Computed values

r2SCAN+rVV10 predicts that LaRuRhSi2 (space group I-4m2) has a net magnetic moment μ of 0.00 μB/atom. HSE06 gives rock-salt NaH a theoretical E$_g$ (direct) of 5.81 eV. r2SCAN+rVV10 gives HgCuBiS$_3$ (space group Pc, No. 7) a ρ of 7.10 g/cm³, an energy above the convex hull of competing phases of 55 meV/atom and a cohesion energy of 3.06 eV atom⁻¹. r2SCAN gives TaS$_2$ (space group C2/m, No. 12) a plasmonic figure of merit −ε′/ε″ at 1550 nm of 0.12, a reflectance R at λ = 1550 nm of 60 %, a polarization contrast in reflectance at 1550 nm of 47 points and an E$_p$,mid/E$_p$,max of the three principal plasma energies of 0.51. r2SCAN predicts that Nb$_3$Ca$_2$RbO$_{10}$ (space group P4/mmm, No. 123) (remark: or more) has a maximum directional electron effective mass of 50 m_0 and a maximum eigenvalue of the hole effective-mass tensor of 50 m_0. HSE06 predicts that Bi$_2$Ge$_2$S$_5$ (space group P-3m1, No. 164) has a theoretical E$_g$ (direct) of 1.00 eV and a theoretical E$_g$ (with SOC) of 0.61 eV. r2SCAN, averaged at 300 K gives SrPbS2 (space group I41/amd) an avg. m$_h$* of 0.37 m_0. r2SCAN predicts that Ga3AsS3 (space group Pc) has an effective mass of electrons of 0.18 m_0. r2SCAN, initial state alone predicts that Zn$_2$Rb$_6$Te$_7$ (space group Cmmm, No. 65) (element: Te) has a mean initial-state Te 3d5/2 core-level binding energy of 570.88 eV and a maximum Te 3d5/2 BE difference between sites (initial-state estimate) of 1.82 eV. r2SCAN+rVV10 gives TiRb$_2$O$_3$ (space group Cmce, No. 64) a ρ of 3.80 g/cm³, an energy above the convex hull of competing phases of 24 meV/atom and a cohesion energy of 5.18 eV atom⁻¹. r2SCAN+rVV10 predicts that Mg3ZrHg5 (space group P4/mmm) has a formation energy per atom of -0.21 eV atom⁻¹. Boltzmann equation in PET-MAD, on a structure that the potential relaxed and DFT didn't gives InCuCs$_2$P$_2$ (space group Ibam, No. 72) (temperature: 300) an average κ$_L$ at room temperature (MLIP, BTE) of 0.77 W/(m K), a κ$_{ph}$ at room temperature along the most thermally conductive direction, from the BTE using a machine learning potential (MLP) of 0.98 W/(m K), a lattice thermal conductivity along the least conductive direction at room temperature (BTE, machine-learned potential) of 0.49 W/(m K), a lattice thermal conductivity anisotropy ratio κ$_{max}$/κ$_{min}$ at room temperature (BTE, machine-learned potential) of 2.01, a directionally averaged lattice thermal conductivity κ$_L$ of the isotopically pure crystal at room temperature from the phonon BTE with an ML potential of 0.77 W/(m K) and a mean relative phonon linewidth at room temperature (BTE, machine-learning potential) of 4.2 %. PBEsol gives RbAuH2 (space group P63/mmc) an atomic volume of 24.2 Å³ per atom. r2SCAN gives Al$_3$PtPd$_3$Si (space group R3, No. 146) a net magnetic moment μ of 0.00 μB/atom. r2SCAN+rVV10 gives NbLi$_2$NaSe$_4$ (space group I-42m, No. 121) a net magnetic moment μ of 0.00 μB/atom. r2SCAN, Reuss's bound at 300 K predicts that WNbRbO$_6$ (space group P4$_1$, No. 76) has a r2SCAN-calculated K$_{Reuss}$ at room temperature of 87.5 GPa. r2SCAN gives Mg2AgH (space group I-4m2) a net magnetic moment μ of 0.00 μB/atom. r2SCAN gives SnBa$_2$H$_6$ (space group R-3m, No. 166) a ρ of 4.31 g/cm³ and a cohesion energy of 2.51 eV atom⁻¹. r2SCAN gives BeLiGe (space group F-43m, No. 216) an atomic volume of 13.8 Å³ per atom. the Bethe-Salpeter equation (on r2SCAN's bands) predicts that ScCoO$_3$ (space group R3c, No. 161) has a lowest singlet exciton binding energy from the Bethe–Salpeter equation of 0.725 eV, an energy of the first bright exciton relative to the lowest singlet exciton of 340 meV, an energy of the first non-dark singlet exciton relative to the lowest singlet of 0.000 meV, a first bright exciton's total oscillator strength of 0.31 per nm³, a first bright exciton's oscillator strength in its most strongly absorbed polarisation of 0.5 per nm³ and an energy of the lowest singlet exciton relative to the lowest triplet of 501.9 meV. r2SCAN predicts that V$_2$ThPbO$_8$ (space group I-4m2, No. 119) has an atomic volume of 15.0 Å³ per atom. r2SCAN gives Li$_3$ScB$_2$O$_6$ (space group P312, No. 149) a ρ of 2.65 g/cm³ and a cohesion energy of 5.93 eV atom⁻¹. r2SCAN predicts that CrTaH$_3$ (space group P4/nmm, No. 129) has an atomic volume of 8.4 Å³ per atom. r2SCAN predicts that NaHoIn6 (space group Fm-3m) has a ρ of 7.36 g/cm³ and a total DOS at the Fermi energy of 0.463 per eV per atom.